First-principles data

formula; symmetry; case; functional; remark; Y 3d BE shift referenced to the yttrium-on-lanthanum defect with charge 0 [eV]; final-state contribution to the Y 3d core-level shift relative to Y on the La site in charge state 0 [eV]
hexagonal La2O3; P-3m1; complex of lanthanum-site yttrium and an oxygen monovacancy (Y_{La}–V_{O}), charge 0, on the O site with 6 La at 2.73 Å, atom: Y with 6 O at 2.22 to 2.80 Å, part of the defect; r²SCAN ΔSCF; "such values missed their lab check, which had only other elements; less sure, as charge may have moved towards the hole"; -0.58; -0.45